First-principles data

formula & symmetry & case & theory & remark & conduction band minimum below the vacuum level [eV] \\
\hline
RbSbF3Br & P-1 & (010) face, 13.6-Å-thick slab & DFT (r2SCAN) & - & 1.87 \\
MgY2F8 & C2/m & (001) face, 8.6-Å-thick slab & WC & - & 0.95 \\
AcScTeO6 & P312 & (11-20) face, 8.0-Å-thick slab & HISS & - & 3.52 \\
TaVMo2O11 & R3m & two-dimensional (2D) nanosheet, 1 ML & TASK & doubtful & 7.24 \\